First-principles data

We ran DFT (r2SCAN) on CuOPd3 (Pm-3m) and found that its lowest zone-center optical phonon frequency (negative if imaginary) is 74.22 cm^-1. When CdLi2STe (P3m1) is calculated with DFT (PBEsol), the lowest zone-center optical phonon frequency (negative if imaginary) is 81.97 cm^-1. We ran DFT (PBEsol) on nickeline (NiAs) (P63/mmc) (+2.25% biaxial strain in the (0001) plane) and found that its lowest zone-center optical phonon frequency (negative if imaginary) is 99.70 cm^-1. We ran MACE-MPA-0 (machine-learned potential) on As3La2PdRh4 (P-4m2) and found that its lowest zone-center optical phonon frequency (negative if imaginary) is -36.68 cm^-1. We ran DFT (PBEsol) on N4NaU (R-3m) and found that its lowest zone-center optical phonon frequency (negative if imaginary) is 106.8 cm^-1. We ran hybrid DFT (HSE06) on Nb3Ta2 (I4/mmm) and found that its lowest zone-center optical phonon frequency (negative if imaginary) is 56.61 cm^-1. When AgCdCuSe2SiTe2 (P1) is calculated with PET-MAD-S 1.6 (machine-learned potential), the lowest zone-center optical phonon frequency (negative if imaginary) is 36.87 cm^-1. When wurtzite aluminum phosphide (under biaxial strain of -1.5% in the (0001) plane) is calculated with DFT (LDA), the lowest zone-center optical phonon frequency (negative if imaginary) is 96.93 cm^-1, the mean high-frequency relative permittivity is 8.426, the n∞ (orientational average) is 2.903 and the birefringence (ne − no) is 0.083. In experiments on unstrained AlP (F-43m), the electronic permittivity is 7.54. In experiments on unstrained AlP (zincblende, F-43m), the refractive index is 3.027 (300 K).